Computed values

According to HSE06 on r2SCAN geometries, an O atom (bonded to 2 In, 1 Ga and 1 Zn; to 1 In, 1 Ga and 2 Zn without the defect; 2.63 Å from the defect) at interstitial H (charge -1; as a hydroxyl; nearest metals Zn at 2.4 Å, In at 2.7 Å, In at 2.8 Å, Zn at 2.9 Å and In at 2.9 Å) in low-density non-crystalline InGaZnO4 (mass density 4.75 g/cm³) (remark: such values missed their lab check; a learned potential made the glass; metals trap two of the electrons, and in HSE06 such forms are almost never as stable as charge +1; includes a lasting rearrangement of the glass) has a quadrupole coupling C_Q of ¹⁷O of 2.16 MHz.

At the HSE06 on r2SCAN geometries level, an O atom (bonded to 1 In, 2 Ga and 1 Zn; to 2 Ga and 1 Zn without the defect; 2.87 Å from the defect) at an O vacancy holding one H (charge -1; as H on metal; the missing O was bonded to 3 In and 1 Ga; nearest metals Ga at 1.6 Å, In at 2.2 Å, In at 2.4 Å, In at 2.5 Å and Ga at 3.4 Å) in amorphous oxide with a metal composition of In:Ga:Zn = 2:1:2 (remark: such values missed their lab check; a learned potential made the glass; it may ionize in a larger cell; metals trap two of the electrons, and in HSE06 such forms are almost never as stable as charge +1; includes a lasting rearrangement of the glass) shows a quadrupole coupling C_Q of ¹⁷O of 3.76 MHz.

According to HSE06 on r2SCAN geometries, an O atom (bonded to 3 In and 1 Zn at 2.07 to 2.29 Å) in amorphous In-Ga-Zn oxide (In:Ga:Zn = 5:1:3) (defect-free, quenched sample 2) (remark: such values missed their lab check; a learned potential made the glass) has a quadrupole coupling C_Q of ¹⁷O of 2.78 MHz.

At the HSE06 on r2SCAN geometries level, an O atom (bonded to 2 Ga and 1 Zn at 1.83 to 1.98 Å) in amorphous oxide with a metal composition of In:Ga:Zn = 1:4:1 (defect-free, quenched sample 2) (remark: such values missed their lab check; a learned potential made the glass) shows a quadrupole coupling C_Q of ¹⁷O of -6.00 MHz.

At the LAK on r2SCAN geometries level, an O atom (bonded to 4 In; 3.03 Å from the defect) at interstitial H (charge -1; as H on metal; nearest metals In at 1.8 Å, In at 2.3 Å, In at 2.5 Å, In at 2.5 Å and In at 3.2 Å) in am-In2O3 (remark: such values missed their lab check; a learned potential made the glass; usually not the lowest form at this charge) shows a quadrupole coupling C_Q of ¹⁷O of 1.47 MHz.

According to HSE06 on r2SCAN geometries, an O atom (bonded to 1 In and 2 Ga at 1.81 to 2.19 Å) in amorphous oxide with a metal composition of In:Ga:Zn = 2:3:1 (defect-free, quenched sample 1) (remark: such values missed their lab check; a learned potential made the glass) has a quadrupole coupling C_Q of ¹⁷O of 5.83 MHz.

According to LAK on r2SCAN geometries, an O atom (bonded to 2 In and 2 Zn at 2.01 to 2.37 Å) in amorphous oxide with a metal composition of In:Ga:Zn = 1:1:2 (defect-free, quenched sample 2) (remark: such values missed their lab check; a learned potential made the glass) has a quadrupole coupling C_Q of ¹⁷O of -2.71 MHz.

According to r²SCAN, an O atom (bonded to 3 Ga at 1.85 to 1.90 Å) (the lower in coupling of 2 such) in amorphous In-Ga-Zn oxide (In:Ga:Zn = 1:2:1) (defect-free, quenched sample 4) (remark: such values missed their lab check; a learned potential made the glass) has a quadrupole coupling C_Q of ¹⁷O of 5.23 MHz and a field-gradient asymmetry η of 0.15.

At the r²SCAN level, an O atom (bonded to 4 In; 3.63 Å from the defect) at interstitial H (charge -1; as H on metal; nearest metals In at 2.0 Å, In at 2.0 Å, In at 2.7 Å, In at 3.1 Å and In at 3.2 Å) in amorphous InZnO_x (In/Zn = 5/1) (remark: such values missed their lab check; a learned potential made the glass; usually not the lowest form at this charge; includes a lasting rearrangement of the glass) shows a quadrupole coupling C_Q of ¹⁷O of -1.41 MHz and a field-gradient asymmetry η of 0.68.

At the LAK on r2SCAN geometries level, an O atom (bonded to 2 In, 1 Ga and 1 Zn; 3.03 Å from the defect) at interstitial H (charge -1; as H on metal; nearest metals In at 1.8 Å, In at 2.5 Å, In at 2.9 Å, In at 3.2 Å and Zn at 3.3 Å) in amorphous oxide with a metal composition of In:Ga:Zn = 2:1:3 (remark: such values missed their lab check; a learned potential made the glass; usually not the lowest form at this charge) shows a quadrupole coupling C_Q of ¹⁷O of 2.41 MHz.

At the r²SCAN level, an O atom (bonded to 1 In and 2 Zn; 2.95 Å from the defect) at interstitial H (charge +1; as a hydroxyl; nearest metals In at 2.6 Å, In at 2.6 Å, In at 3.0 Å, Ga at 3.2 Å and In at 3.8 Å) in amorphous oxide with a metal composition of In:Ga:Zn = 3:1:1 (remark: such values missed their lab check; a learned potential made the glass; the sign means little, as η is near 1) shows a quadrupole coupling C_Q of ¹⁷O of 3.86 MHz and a field-gradient asymmetry η of 0.98.

According to HSE06 on r2SCAN geometries, an O atom (bonded to 3 In and 1 Zn; 3.88 Å from the defect) at an O vacancy holding one H (charge -1; as H on metal; the missing O was bonded to 2 In and 1 Ga; nearest metals Ga at 1.8 Å, In at 2.2 Å, In at 2.4 Å, Ga at 3.4 Å and Zn at 3.5 Å) in amorphous oxide with a metal composition of In:Ga:Zn = 3:1:2 (remark: such values missed their lab check; a learned potential made the glass; it may ionize in a larger cell; metals trap two of the electrons, and in HSE06 such forms are almost never as stable as charge +1) has a quadrupole coupling C_Q of ¹⁷O of -1.54 MHz.

According to r²SCAN, an O atom (bonded to 2 In and 1 Ga; 3.63 Å from the defect) at an O vacancy (charge 0; the missing O was bonded to 3 In; nearest metals In at 1.5 Å, In at 2.1 Å, In at 2.5 Å, Zn at 2.8 Å and Zn at 3.3 Å) in amorphous oxide with a metal composition of In:Ga:Zn = 4:2:3 (remark: such values missed their lab check; a learned potential made the glass) has a quadrupole coupling C_Q of ¹⁷O of 5.04 MHz and a field-gradient asymmetry η of 0.30.

At the r²SCAN level, an O atom (bonded to 2 In, 1 Ga and 1 Zn; 3.18 Å from the defect) at an O vacancy (charge 0; the missing O was bonded to 1 Ga and 3 Zn; nearest metals Zn at 1.5 Å, Ga at 1.6 Å, Zn at 2.2 Å, Zn at 2.6 Å and Zn at 2.8 Å) in amorphous oxide with a metal composition of In:Ga:Zn = 1:1:4 (remark: such values missed their lab check; a learned potential made the glass; includes a lasting rearrangement of the glass) shows a quadrupole coupling C_Q of ¹⁷O of -1.56 MHz and a field-gradient asymmetry η of 0.49.

According to r²SCAN, an O atom (bonded to 2 Ga and 1 Zn at 1.85 to 1.96 Å) in amorphous oxide with a metal composition of In:Ga:Zn = 1:3:6 (defect-free, quenched sample 3) (remark: such values missed their lab check; a learned potential made the glass) has a quadrupole coupling C_Q of ¹⁷O of 5.22 MHz and a field-gradient asymmetry η of 0.74.

According to r²SCAN, an O atom (bonded to 3 In and 1 Zn; 2.53 Å from the defect) at interstitial H (charge -1; as a hydroxyl; nearest metals In at 2.2 Å, Zn at 2.4 Å, Zn at 2.5 Å, In at 2.5 Å and In at 2.9 Å) in amorphous oxide with a metal composition of In:Ga:Zn = 5:1:6 (remark: such values missed their lab check; a learned potential made the glass; metals trap two of the electrons, and in HSE06 such forms are almost never as stable as charge +1; includes a lasting rearrangement of the glass) has a quadrupole coupling C_Q of ¹⁷O of 2.59 MHz and a field-gradient asymmetry η of 0.60.